ordered Mg0.75Cd0.25Se (P-43m) by DD-r²SCANH => calculated largest energy gap near the Fermi level 3.769 eV, calculated E_LUMO − E_HOMO 3.769 eV